Computed values

We ran optB88-vdW on an Ag_Pt center in Sr6RhPt (P-31c) (on 1 of 4 sublattice sites) and found that its N(E) within ~0.4 eV of EF is 0.634 states/eV per atom.
We ran HSE06 on RuNiCu8Al2 (P3m1) and found that its N(E) within ~0.4 eV of EF is 0.336 states/eV per atom.
When LaPdSi (P213) is calculated with MVS, the N(E) within ~0.4 eV of EF is 0.498 states/eV per atom.
We ran r2SCAN on a Se_Cl center in Cs2TlRhCl6 (Fm-3m) (on 1 of 24 sublattice sites) and found that its cell parameter a is 10.72 Å, its mean separation between the doped site and its nearest neighbour (NN) is 2.341 Å and its change in cell volume per atom is 0.631 %.
When Ru2Si (Pnma) is calculated with PBEsol, the E_f is -0.43 eV per atom.
We ran PET-OMat-S (machine-learned potential) on YMn2PN (Cmcm) and found that its cell volume per atom is 12.8 Å3/atom.
We ran rVV10 on a sheet of Bi5SbS4Te5 (Cm) (2 layers) and found that its ionization potential is 5.70 eV.
When SrMgGaGe2 (I-4m2) is calculated with PBEsol (remark: without LO-TO splitting), the highest optical phonon frequency at Γ is 256 cm⁻¹.
When MnAg8 (I4/mmm) is calculated with PBEsol, the mass density is 10.30 g cm⁻³, the average nearest-neighbor distance is 2.832 Å, the cell parameter a is 8.572 Å, the lattice parameter c is 4.029 Å and the mean Ag–neighbor distance (12 nearest neighbors) is 2.857 Å.
We ran PBEsol on YZr2Cu9 (R-3m) (remark: doubtful: the average over energy may be far from the value at the Fermi level itself, and can even change the other way) and found that its N(E) within ~0.4 eV of EF is 0.712 states/eV per atom.
We ran r2SCAN on a Hf4MoPd(1 1 0) slab (P4/mmm) (9.4 Å slab) and found that its average nearest-neighbor distance is 2.769 Å, its distance between the top and bottom atomic planes of the slab is 6.981 Å and its separation of the closest pair of atoms is 2.711 Å.
When a ZrCoC(10-10) slab (P-62m) (5.1 Å slab) is calculated with PBEsol+DMFT, the largest lasting magnetic moment of any d shell in the paramagnetic regime is 0.577 μ_B, the largest instantaneous d-shell magnetic moment is 1.550 μ_B and the mass enhancement m*/m is 1.627.
We ran r2SCAN on a Rh8Co(0 0 1) slab (I4/mmm) (3.7 Å slab) (remark: not the ground state) and found that its net magnetic moment μ is 1.10 Bohr magnetons per atom.
We ran PBEsol on the (11-20) surface of Na3LaCl6 (R-3) (3.5 Å film) and found that its ionization potential is 7.10 eV.
When Nb2Co3Ir3 (Fmmm) is calculated with HSE06, the calculated E_gap is 0.00 eV.
When a neutral H interstitial in SrIrRhO6 (P312) (27-atom cell) is calculated with r2SCAN, the displacement d_max of the most displaced host atom is 0.205 Å.